ωB97M-V/SMD//B3LYP-D4 run on intermediate in the aqueous cleavage of the Sc-N bond of Sc(OH)2(H2O)-NHSc(OH)2(H2O) (a cluster model of ScN) by HF with H3O⁺, 3 further explicit waters, etchant at 1 mol/L, its parts already together, a path on which the metal first binds the new group; at this point: with the bond whole and a new group other than water on the metal finished: Wiberg bond index of the Sc–N bond to the leaving group = 0.51, IAO partial charge of the central Sc = 1.45 e, IAO atomic charge on the departing N atom = -0.99 e, WBI(Sc–F, new bond) = 0.69
ωB97M-V/SMD//B3LYP-D4 run on TS2 structure on the Sc–N cleavage pathway of Sc(OH)2(H2O)-NHSc(OH)2(H2O) (a molecular model of ScN) reacting with HCl in water, 3 further explicit waters, etchant at 1 mol/L, its parts already together, a path on which the metal first binds the new group; at this point: Sc-N breaks and H transfer finished: Wiberg bond index of the Sc–N bond to the leaving group = 0.12, IAO partial charge of the central Sc = 1.27 e, IAO atomic charge on the departing N atom = -1.02 e